Calculated properties

- La6CoRh2Pt (R3): r²SCAN lightness in the CIE L*a*b* color space 77, CIE 1976 a* coordinate -1, CIELAB b* 1, C*ab 2
- hexagonal perovskite barium vanadium trisulfide: r²SCAN total magnetic moment per atom 0.20 μB per atom
- Sr2B5O9(OH)·H2O (P1): r²SCAN single-crystal elastic constant C24 0.5 GPa, single-crystal elastic constant C25 2.2 GPa, single-crystal elastic constant C26 5.1 GPa, single-crystal elastic constant C34 17.6 GPa, single-crystal elastic constant C35 9.0 GPa, single-crystal elastic constant C36 6.9 GPa
- Zn3Au6Ag2 (C2/m): r²SCAN atomic volume 16.5 A^3/atom